Calculated properties

ordered CoSi0.25Ge0.75 [R3] (+2% isotropic strain within the (0001) plane) was studied in PBEsol, where its energy relative to the unstrained cell equals 10.53 meV/atom and its mean in-plane stress, positive in tension equals 7.064 GPa.
Within Stillinger-Weber (force field), wurtzite cadmium sulfide [P63mc] (strained +6.75% in shear between [0001] and [1-100]) is found to have an energy relative to the unstrained cell of 13.72 meV/atom and a shear stress of 2.606 GPa.
Within PBE, Ba2SrPbHf4O12 [I4/mmm] (uniaxially strained by -2.4% along [100]) is found to have an energy relative to the unstrained cell of 6.295 meV/atom and a uniaxial stress, positive in tension of -5.695 GPa.
Within GFN1-xTB (tight binding), hcp ruthenium [P63/mmc] (under biaxial strain of +2.25% in the (10-10) plane, other dimensions fixed) is found to have an energy relative to the unstrained cell of 22.76 meV/atom and a mean in-plane stress, positive in tension of 10.39 GPa.
K4ZnP2 [R-3m] (+1% biaxial strain in the (0001) plane, other dimensions held) was studied in PBE, where its energy relative to the unstrained cell equals 0.331 meV/atom and its mean in-plane stress, positive in tension equals 0.398 GPa.
α-lead fluoride (+1% isotropic strain within the (010) plane) was studied in r2SCAN, where its energy relative to the unstrained cell equals 0.746 meV/atom and its mean in-plane stress, positive in tension equals 0.739 GPa.
Within rigid-ion Morse (force field), TiGeO4 [Cmmm] (-2% biaxial strain in the (100) plane) is found to have an energy relative to the unstrained cell of 14.18 meV/atom and a mean in-plane stress, positive in tension of -11.88 GPa.
Li8HfO6 [R-3] (+1.2% isotropic strain within the (0001) plane) was studied in PET-OMAD-S (machine-learned potential), where its energy relative to the unstrained cell equals 1.560 meV/atom and its mean in-plane stress, positive in tension equals 2.338 GPa.
Within SevenNet-l3i5 (machine-learned potential), a 2D sheet of TiSnS2Se2 (biaxially strained in plane by -0.5%) is found to have an energy relative to the unstrained cell of 0.429 meV/atom and a mean in-plane stress, positive in tension of -0.357 N/m.
Sr2TiRuO6 [P4/mmm] (under biaxial strain of +1.5% in the (001) plane, other dimensions fixed) was studied in PET-OMAD-S (machine-learned potential), where its energy relative to the unstrained cell equals 6.614 meV/atom and its mean in-plane stress, positive in tension equals 5.783 GPa.
cubic perovskite cesium cadmium fluoride (uniaxially strained by -1% along [110]) was studied in PET-MAD-S 1.6+D3(BJ) (machine-learned potential), where its energy relative to the unstrained cell equals 0.406 meV/atom and its uniaxial stress, positive in tension equals -0.705 GPa.
Within rSCAN, Li6AsO5Cl [F-43m] (+0.75% biaxial strain in the (001) plane) is found to have an energy relative to the unstrained cell of 0.400 meV/atom and a mean in-plane stress, positive in tension of 0.762 GPa.